r2SCAN+U run on monoclinic CoSbO4 in P2/c finished: energy of formation = -1.4 eV/atom
r2SCAN meta-GGA run on LaSc3O6 in Pc finished: energy of formation = -3.8 eV/atom
r2SCAN meta-GGA run on CsCe(CN2)2 in C2/c finished: energy of formation = -0.8 eV/atom
r2SCAN+U run on monoclinic HfMnLaO5 in P21 finished: energy of formation = -3.3 eV/atom
r2SCAN+U run on LiCuNi3O8 in R-3m finished: energy of formation = -0.9 eV/atom
r2SCAN+rVV10 run on monoclinic SnZr2MgO6 in Pc finished: energy of formation = -3.1 eV/atom
r2SCAN+rVV10 run on monoclinic Cu2NiGeP4 in P21 finished: energy of formation = -0.2 eV/atom
r2SCAN meta-GGA run on rhombohedral Ca3SbP in R3c finished: energy of formation = -1.3 eV/atom
r2SCAN+rVV10 run on orthorhombic InMg4PSe4 in Pmn21 finished: energy of formation = -1.2 eV/atom
r2SCAN meta-GGA run on trigonal Gd3La13O23 in P3m1 finished: energy of formation = -3.6 eV/atom
r2SCAN meta-GGA run on orthorhombic Mn4Si3 in Cmcm finished: energy of formation = -0.2 eV/atom
r2SCAN+rVV10 run on trigonal Hf2PNS in P3m1 finished: energy of formation = -1.7 eV/atom
r2SCAN+rVV10 run on monoclinic CuLa4P4O in Cm finished: energy of formation = -1.8 eV/atom
r2SCAN meta-GGA run on tetragonal FeV2Ti5C8 in I4/mmm finished: energy of formation = -0.6 eV/atom
r2SCAN meta-GGA run on triclinic Ti2CaTe5 in P-1 finished: energy of formation = -1.1 eV/atom
r2SCAN meta-GGA run on orthorhombic Zr2GeO2 in Cmcm finished: energy of formation = -2.5 eV/atom